| formula | space group | method | remark | result |
|---|---|---|---|---|
| Zr5Ge2Te2 | #64 | DFT-r2SCAN | - | density of states at the Fermi level 0.39 per eV per atom |
| ScZr3C2 | #164 | DFT-r2SCAN | - | absolute value of the nuclear quadrupole coupling constant of zirconium 8.37 MHz; highest NQR transition frequency for Zr 2.22 MHz |
| EuPdIn4 | #63 | DFT-r2SCAN | - | G 28.8 GPa; Young's modulus of elasticity 74.6 GPa; negative ratio of transverse to axial strain 0.30; D_calc 8.30 g/cc; K 60.5 GPa; elastic anisotropy (universal index) 0.67 |
| K2Cd(TeO3)2 | #166 | DFT-r2SCAN | - | shortest Te–O distance 1.86 Å; shortest Cd–O distance 2.34 Å; shortest K–O distance 2.72 Å |
| La12MgCo6 | Im-3 | DFT-r2SCAN | - | density of states at the Fermi level 0.87 per eV per atom |
| K3LiCd2H8 | P-3m1 | DFT-r2SCAN | - | DOS effective mass md* of the conduction band 0.87 m_0; Nc at 300 K 2.1e+19 cm^-3; splitting between the lowest and second-lowest conduction bands 0.98 eV; effective mass of holes 1.7 m_0; mh* (DOS) 6.1 m_0; NV (300 K) 3.8e+20 cm^-3 |
| C14H12O8SZn | #13 | r2SCAN+rVV10 | - | formation enthalpy -0.51 eV per atom |
| Ni2NbBO6 | #62 | r2SCAN+U shifted to the HSE06 gap | - | lowest photon energy with direct absorption coefficient α_dir ≥ 1 μm⁻¹ 4.43 eV; theoretical excess of the optical onset over the energy gap 0.02 eV; lowest photon energy with direct absorption coefficient α_dir ≥ 10 μm⁻¹ 4.63 eV; linear absorption coefficient (direct transitions, 589 nm) 0.00 per μm; ideal solar cell efficiency for a 0.5 μm thick absorber with direct absorption only 0.0 % |
| PmTmCl3 | #12 | DFT-HSE06 | 4f levels left out | theoretical lowest direct bandgap 1.27 eV |
| AlRhO4 | #109 | DFT-r2SCAN | - | theoretical bandgap 0.00 eV |
| ordered Mg0.2Cd0.8Te | #160 | r2SCAN shifted to the HSE06 gap + SOC | - | long-wavelength limit of the optical refractive index n∞ 2.59; high-frequency dielectric constant 6.73; refractive index at 589 nm 2.87; zero-frequency electronic birefringence Δn(0) 0.009; optical anisotropy Δn (589 nm) 0.038; lowest photon energy with direct absorption coefficient α_dir ≥ 1 μm⁻¹ 1.64 eV |
| RbSmGeSe4 | #19 | r2SCAN+rVV10 | - | energy separation between the two highest valence bands 0.00 eV |
| BaMgSn3 | #107 | DFT-r2SCAN | - | color coordinate L* 79; CIE 1976 a* coordinate -2; CIE 1976 b* coordinate -3; CIELAB chroma C* 4 |
| C12H13NO3 | #4 | r2SCAN+rVV10 shifted to the HSE06 gap | - | long-wavelength limit of the optical refractive index n∞ 1.72; high-frequency dielectric constant 2.95; refractive index at 589 nm 1.75; zero-frequency electronic birefringence Δn(0) 0.236; optical anisotropy Δn (589 nm) 0.267; Abbe number 27 |
| Ti2FeCoRh2Al2 | #115 | DFT-r2SCAN | metallic, and in good metals electrons carry most of the heat | bulk-to-shear modulus ratio 1.70; longitudinal sound velocity 6.96 km s⁻¹; shear wave velocity 4.00 km s⁻¹; Debye-averaged speed of sound 4.44 km s⁻¹; T_Debye 561 K; minimum lattice thermal conductivity 1.5 W/(m K) |
| TiNiCuZn | #216 | DFT-r2SCAN | - | real relative permittivity (n² − k²) at 633 nm 9.3; imaginary part of the dielectric constant at a wavelength of 633 nm 21 |